- B3PAsSb [P3m1, No. 156]: PBEsol elastic constant C13 41.85 GPa, elastic constant C33 326.4 GPa, elastic constant C44 103.3 GPa, ν_VRH 0.163, Vickers hardness (empirical model) 17.35 GPa, polycrystalline longitudinal sound velocity 7.518 km/s
- RuIrW2 [I4/mmm, No. 139]: PBEsol elastic constant C13 262.2 GPa, elastic constant C33 535.2 GPa, elastic constant C44 210.3 GPa, ν_VRH 0.289, polycrystalline longitudinal sound velocity 5.534 km/s, polycrystalline shear wave velocity 3.015 km/s
- VNiGa2 [P4/mmm]: PBEsol elastic constant C13 158.8 GPa, elastic constant C33 196.5 GPa, elastic constant C44 112.5 GPa, direction-averaged ω_p 4.148 eV, unscreened plasma energy in the basal plane 4.012 eV, c-axis unscreened plasma energy 4.407 eV
- BeCd2SeTe2 [P3m1, No. 156]: PBEsol elastic constant C13 33.37 GPa, elastic constant C33 97.63 GPa, elastic constant C44 14.70 GPa, ν_VRH 0.335, polycrystalline longitudinal sound velocity 3.593 km/s, polycrystalline shear wave velocity 1.791 km/s
- AlRuMo [I4mm, No. 107]: PBEsol elastic constant C13 188.9 GPa, elastic constant C33 293.3 GPa, elastic constant C44 164.3 GPa, direction-averaged ω_p 4.611 eV, unscreened plasma energy in the basal plane 4.724 eV, c-axis unscreened plasma energy 4.376 eV
- NiTiZr2 [P4/mmm, No. 123]: r2SCAN elastic constant C13 103.2 GPa, elastic constant C33 135.9 GPa, elastic constant C44 56.05 GPa, ν_VRH 0.339, polycrystalline longitudinal sound velocity 5.179 km/s, polycrystalline shear wave velocity 2.555 km/s
- GaInLa2 [P4/mmm, No. 123]: PBEsol elastic constant C13 50.31 GPa, elastic constant C33 67.60 GPa, elastic constant C44 39.54 GPa, ν_VRH 0.314, polycrystalline longitudinal sound velocity 3.542 km/s, polycrystalline shear wave velocity 1.844 km/s
- NbTa2 [I4/mmm, No. 139]: PBEsol elastic constant C13 159.4 GPa, elastic constant C33 288.7 GPa, elastic constant C44 60.20 GPa, ν_VRH 0.359, polycrystalline longitudinal sound velocity 4.458 km/s, polycrystalline shear wave velocity 2.091 km/s
- Ga3In3Y2N8 [P3m1, No. 156]: PBEsol elastic constant C13 96.20 GPa, elastic constant C33 251.4 GPa, elastic constant C44 22.11 GPa, ν_VRH 0.365, polycrystalline longitudinal sound velocity 5.669 km/s, polycrystalline shear wave velocity 2.617 km/s
- Ba3O2Te [P-3m1]: PBEsol elastic constant C13 38.90 GPa, elastic constant C33 85.43 GPa, elastic constant C44 34.01 GPa, ν_VRH 0.310, polycrystalline longitudinal sound velocity 3.785 km/s, polycrystalline shear wave velocity 1.987 km/s
- TiSiC2 [P63mc, No. 186]: PBEsol elastic constant C13 128.9 GPa, elastic constant C33 246.0 GPa, elastic constant C44 53.94 GPa, ν_VRH 0.320, polycrystalline longitudinal sound velocity 8.953 km/s, polycrystalline shear wave velocity 4.603 km/s
- Al2CuTi [P4/mmm, No. 123]: r2SCAN elastic constant C13 88.46 GPa, elastic constant C33 195.6 GPa, elastic constant C44 105.3 GPa, ν_VRH 0.230, polycrystalline longitudinal sound velocity 7.077 km/s, polycrystalline shear wave velocity 4.191 km/s
- Co2RuW [P4/mmm, No. 123]: PBEsol elastic constant C13 214.4 GPa, elastic constant C33 488.0 GPa, elastic constant C44 226.2 GPa, ν_VRH 0.265, polycrystalline longitudinal sound velocity 6.328 km/s, polycrystalline shear wave velocity 3.576 km/s
- Zr2PtNiGe2 [R3m]: PBEsol elastic constant C13 100.8 GPa, elastic constant C33 263.2 GPa, elastic constant C44 71.30 GPa, ν_VRH 0.297, polycrystalline longitudinal sound velocity 5.267 km/s, polycrystalline shear wave velocity 2.829 km/s
- AgSr2As [R-3m, No. 166]: PBEsol elastic constant C13 21.18 GPa, elastic constant C33 26.95 GPa, elastic constant C44 20.81 GPa, ν_VRH 0.265, polycrystalline longitudinal sound velocity 3.229 km/s, polycrystalline shear wave velocity 1.827 km/s
- LuTl2InCl6 [R3]: HSE06 elastic constant C13 11.73 GPa, elastic constant C33 13.46 GPa, elastic constant C44 5.58 GPa, ν_VRH 0.376, polycrystalline longitudinal sound velocity 2.131 km/s, polycrystalline shear wave velocity 0.950 km/s